formula; space group; method; small-sphere absorption in water over the 400–700 nm range [μm²/μm³]; small-sphere absorption in water over the 700–1350 nm range [μm²/μm³]
FeRh4CuAl2; P4/mmm; DFT (r2SCAN); 13; 4.4